{"compound": "ZB gallium arsenide", "system": "nearest-neighbor H(i)–Ga(As) pair, charge 0, spin 1/2, about Cs symmetry, nucleus: As with 4 Ga at 2.43 to 2.46 Å, 3.87 Å from the atom with the most spin", "method": "PBEsol on HSE06 geometries", "quadrupole coupling eQVzz/h of ⁷⁵As [MHz]": 15.5, "net spin on the atom (in its Voronoi cell) [electrons]": 0.055}